First-principles data

compound  system  method  remark  result
HfO2(-111) (monoclinic, hydroxylated, terminal OH 2.3/nm², bridging OH 2.3/nm²)  band of the O-H stretch of hydrogen-bonded OH bonded to two Hf (the highest in wavenumber of 3 such; one mode per cell) at the reacting site after the step O-H* + TaCl5 → O-TaCl4* + HCl, 1.3 nm² cell  rev-vdW-DF2  the product may have lower forms  mean length of the stretching bonds 0.991 Å
Ru(0001) (clean)  band of the antisymmetric C-H stretch of CH3 bonded to C (4 modes per cell) at the reacting site before the step ZnEt* → Zn* + Et* (earlier: ZnEt2 dissociates at its bond to Et), 1.0 nm² cell  r²SCAN+rVV10  -  mean length of the stretching bonds 1.095 Å; Cartesian force constant between the bond's two atoms (along the bond) 29.4 eV/Å²
Q³ α-cristobalite SiO2(101) surface (4.9 SiOH nm⁻²)  band of the Hf-O stretch of OH bonded to Hf (mixed with the bend of OH bonded to Hf; the 2nd highest in wavenumber of 3 such; one mode per cell) at the reacting site before the step Hf-O-H* + ZnEt2 → Hf-O-ZnEt* + C2H6 (earlier: HfCl4 binds at O-H and loses Cl as HCl, then H2O replaces the grafted group's Cl with OH, releasing HCl (three times)), 1.6 nm² cell  DFT (PBEsol)  -  mean length of the stretching bonds 1.993 Å
Mo(110) (clean)  band of the O-C stretch of CH2 bonded to two Mo and O (one mode per cell) at the reacting site after the step OMe* → H2C=O* + H* (earlier: OMe is adsorbed alone), 1.1 nm² cell  r²SCAN+rVV10  the product may have lower forms  mean length of the stretching bonds 1.429 Å; Cartesian force constant between the bond's two atoms (along the bond) 16.4 eV/Å²; share of the named motion in the band 80 %